At the DFT-HSE06 level, P(N) (next to 2 Ga, 3 Sc and 1 Y) in monoclinic GaN6Sc2Y3 (Cm, #8) (on 1 of 18 sublattice sites) shows a substitutional energy of 0.3 eV.
At the TPSS level, Sb substituting for Te (next to 1 Cd and 3 Zn) in Cd3HgZn2Te6 (Pm) (1 in 12) (remark: doubtful: it includes the strain energy of another functional's geometry) shows a substitutional energy of 1.5 eV.
According to SevenNet-l3i5 (machine-learned potential), Ca(Sc) in hexagonal delafossite CuO2Sc (on 1 of 8 sublattice sites) has a substitutional energy of 2.1 eV.
At the r2SCAN+D3(BJ) level, Se(I) (site 2 of 2) in β-BiI (on 1 of 12 sublattice sites) (remark: doubtful) shows a substitutional energy of 1.0 eV.
At the r2SCAN+rVV10 level, O(F) (next to 1 Au) in monoclinic AuCuF5 (C2/c, #15) (on 1 of 20 sublattice sites) (remark: doubtful: it includes the strain energy of another functional's geometry) shows a substitutional energy of 2.6 eV.
According to DFT (LDA), S(P) (next to 3 Al and 1 In) in trigonal ordered In0.25Al0.75P0.25As0.75 (P3m1, #156) (on 1 of 6 sublattice sites) (remark: doubtful: it includes the strain energy of another functional's geometry) has a substitutional energy of 0.2 eV.
According to DFT-r2SCAN, Ga(Si) in monoclinic In2O7Si2 (C2/m, #12) (on 1 of 8 sublattice sites) has a substitutional energy of 5.9 eV.
According to SG4, Zn(Cd) in tetragonal As2Cd (I4_122, #98) (on 1 of 8 sublattice sites) has a substitutional energy of 0.0 eV.
At the DFT-PBEsol level, Lu(Y) in tetragonal CFeY (P4_2/mmc, #131) (on 1 of 8 sublattice sites) shows a substitutional energy of -0.1 eV.
At the N12 level, Zn(C) (2-fold site) in alpha-C3Mg2 (on 1 of 24 sublattice sites) shows a substitutional energy of 5.0 eV.
According to SOGGA, Nb substituting for Ni in B2 NiAl (Pm-3m) (1 in 16) (remark: doubtful) has a substitutional energy of 2.5 eV.
According to MS1, Ru(Ir) in tetragonal Ir2TaTi5 (P-4m2, #115) (on 1 of 8 sublattice sites) (remark: doubtful: it includes the strain energy of another functional's geometry) has a substitutional energy of 1.2 eV.